We ran r²SCAN on NbP in P-6m2, hexagonal and found that its longitudinal acoustic velocity (polycrystalline average) is 7.393 km s⁻¹, its polycrystalline transverse sound velocity is 4.308 km s⁻¹ and its Debye temperature from elastic constants is 564.9 K.